Computed values

According to HSE06 on r²SCAN geometries, a Ga atom (bonded to 4 O; 3.94 Å from the defect) at interstitial H (charge -1; as H on metal; nearest metals Zn at 1.7 Å, Ga at 1.9 Å, In at 3.0 Å, In at 3.3 Å and Zn at 3.4 Å) in amorphous InGaZnO4 (a-InGaZnO4) (remark: such values missed their lab check; a learned potential made the glass; usually not the lowest form at this charge; the sign means little, as η is near 1) has a gallium-71 quadrupolar coupling C_Q of -15.0 MHz.